Computed values

C10H8O5 (space group P-1) / r2SCAN+rVV10 / distance to the next valence band 0.02 eV
Ba3Ge6O9N4 (space group P3) / DFT (r2SCAN) / distance to the next valence band 0.02 eV
RbYBe2F8 (rubidium yttrium beryllium fluoride) (space group C2/m, no. 12) / DFT (r2SCAN) / distance to the next valence band 0.00 eV
BaIn2P2 (barium indium phosphide) (space group P21/m, no. 11) / r2SCAN+rVV10 / distance to the next valence band 0.05 eV
ordered Rb1.5K0.5Te (space group P-4m2, no. 115) / r2SCAN+rVV10 / distance to the next valence band 0.00 eV
La2LiNaO12Ti4 (space group P1, no. 1) / DFT (r2SCAN) / distance to the next valence band 0.23 eV
Rb3ScS3 (space group C2/m) / r2SCAN+rVV10 / distance to the next valence band 0.00 eV
AlInSe3TeZn (space group P1, no. 1) / r2SCAN+rVV10 / distance to the next valence band 0.23 eV
Na3TbAc2S6 (sodium terbium actinium sulfide) (space group C2/m, no. 12) / r2SCAN+rVV10 / distance to the next valence band 0.03 eV
Tl3POS3 (space group P63) / r2SCAN+rVV10 / distance to the next valence band 0.00 eV
Tl3DyAc2Te6 (thallium dysprosium actinium telluride) (space group C2/m, no. 12) / r2SCAN+rVV10 / distance to the next valence band 0.83 eV
La2CdPtO6 (lanthanum cadmium platinum oxide) (space group P21/c, no. 14) / DFT (r2SCAN) / distance to the next valence band 0.00 eV
Zn2V2O7 (space group P-1) / DFT (r2SCAN) / distance to the next valence band 0.22 eV
CsCdP (space group P4/nmm) / r2SCAN+rVV10 / distance to the next valence band 0.00 eV
Ba5Nb2O9(O2) (space group C2/c) / DFT (r2SCAN) / distance to the next valence band 0.00 eV
I6InO18Rb3 (space group P-1, no. 2) / DFT (r2SCAN) / distance to the next valence band 0.03 eV